Calculated properties

crystal; space group; functional; remark; result
CrB2O6; Ibam; r2SCAN; -; electron effective mass m* 5.90 m0
AlVO3; Pnma; HSE06; -; calculated minimum direct energy gap 3.37 eV
Sn2UTl3Se6; C2/m; r²SCAN+rVV10; -; "electron DOS effective mass 6.4 m0; effective density of states in the conduction band at 300 K 4e+20 cm^-3; energy separation to the next conduction band of the same spin 0.01 eV; mh* 0.83 m0; hole density-of-states effective mass 2.7 m0; effective valence band density of states (300 K) 1.1e+20 cm^-3"
Sr4GeP; P4/mmm; r2SCAN; metallic, and in good metals electrons carry most of the heat; "K/μ 1.72; P-wave velocity VP 4.07 km/s; shear wave velocity 2.33 km/s; vm 2.59 km/s; θD 237 K; minimal lattice thermal conductivity (k_min) 0.46 W m⁻¹ K⁻¹"
RbCs2As2; C2/c; r²SCAN+rVV10; -; "Js 0.059 T; P(EF) -99 %"
Ca2AgCs3F9; C2/m; r²SCAN shifted to the HSE06 gap; -; "calculated onset–gap separation (E_onset − E_gap) 1.71 eV; threshold energy for direct absorption of 10 per micrometer 4.87 eV; direct-transition absorption coefficient α(589 nm) 0.00 per μm; ideal solar cell efficiency for a 0.5 μm thick absorber with direct absorption only 0.9 %"
Rb3I2Cl; P-3m1; r²SCAN shifted to the HSE06 gap + spin-orbit coupling; -; "n⊥c (λ = 589 nm) 1.69; nc(589 nm) 1.70"
Zn2MoO7Te; P21; GW (G₀W₀@r²SCAN); -; calculated electronic band gap 5.8 eV